CsPSSe$_2$ [Immm], bismuth dopant on a selenium site (Bi$_\text{Se}$), substituted fraction x = 1/16 / GGA-PBEsol / total spin moment m$_s$ of the cell 1 μB / maximum site-projected spin moment 0.235 μB
In2PSb, (110) film, about 9 Å thick, with N for the outermost P / r²SCAN / calculated direct band gap 0.767 eV
intermetallic TiTa$_2$Nb$_2$ [C2/m], (110) surface plane, d$_{slab}$ = 8.7 Å / r²SCAN / surface energy 2.5 J/m²
magnesium lead selenide (MgPbSe$_2$) [R3m] / r²SCAN / calculated direct band gap 1.911 eV